L12 Ni₃Pt, (111) surface, 4.2-Å-thick slab by GGA-PBEsol -> nearest-neighbor distance averaged over all atoms 2.478 Å, film thickness (nucleus to nucleus) 2.088 Å, shortest interatomic contact 2.459 Å
CdAs2 (P41212), (100) surface, 8.4 Å film by HSE06 -> nearest-neighbor distance averaged over all atoms 2.473 Å, film thickness (nucleus to nucleus) 7.969 Å, shortest interatomic contact 2.261 Å